Calculated properties

A neutral Ni-on-B antisite defect (NiB) in CaLaPt2Ni6B2 [No. 191] (36-atom cell) was studied in r²SCAN (remark: doubtful: the average over energy may be far from the value at the Fermi level itself, and can even change the other way), where its DOS near EF (about ±0.4 eV) equals 0.631 states/eV per atom.

A neutral Fe-on-Cr antisite in WCrFeAl [F-43m] (32-atom cell) was studied in GGA-PBEsol, where its DOS near EF (about ±0.4 eV) equals 0.886 states/eV per atom, its spin polarisation of the electronic states near the Fermi level equals -35.60 %, its total spin magnetic moment of the cell equals 5.66 μB and its highest spin moment of any atom equals 0.630 μB.